Computed values

| crystal | space group | system | theory | remark | result | expt. |
|---|---|---|---|---|---|---|
| Sc3Pd2 | P4/mbm | (100) facet, 3.6 Å thick film | MS1 | - | density of states within about 0.2 eV of the Fermi level 1.066 states/eV per atom | - |
| BaCdBiF | P4/nmm | - | DFT-r2SCAN | - | formation energy -1.94 eV/atom | - |
| YScTa2O8 | P2 | - | evGW@r2SCAN | - | calculated band gap 6.89 eV | - |
| Pd | R-3m | (0001) surface, 20.4 Å film | DFT-PBEsol | - | surface energy 1.63 J/m2 | Pd (fcc, Fm-3m): mean surface energy 2.1 J/m² |
| Ge2Si3C2 | R3m | - | DFT-r2SCAN | - | lattice constant a 3.447 Å; lattice constant c 61.21 Å | - |
| IrAuSn4 | P4/mmm | (101) facet, 15.0 Å thick film | PET-OMat-S (machine-learned potential) | - | surface energy 0.43 J/m2 | - |
| Zr2AuC | P63/mmc | neutral zirconium-site vacancy, 32 atoms per supercell, pure elements as reference | r2SCAN+SOC | doubtful: it includes the strain energy of another functional's geometry | formation energy 4.47 eV | - |
| InSn | P-6m2 | (11-20) surface, 19.4 Å film | DFT (LDA) | doubtful: it includes the strain energy of another functional's geometry | surface energy 0.63 J/m2 | - |
| In5GaTeSe5 | - | neutral antisite tellurium on the selenium sublattice (site 2 of 5) in a sheet, 36 atoms per supercell, pure elements as reference | BEEF-vdW | doubtful: it includes the strain energy of another functional's geometry | formation energy 0.40 eV | - |
| NbSn4S8Se2 | P-3m1 | Bi substituting for Sn (next to 3 S and 3 Se), 1 in 16 | rVV10 | - | density of states within about 0.4 eV of the Fermi level 0.262 states/eV per atom | - |
| Cu2NiAsS4 | I-42m | (100) facet, 7.8 Å thick film | DFT-r2SCAN | - | density of states within about 0.2 eV of the Fermi level 0.519 states/eV per atom | - |
| Ca4MgZn3 | I4/mmm | - | MACE-MPA-0 (machine-learned potential) | - | bulk modulus 27 GPa | - |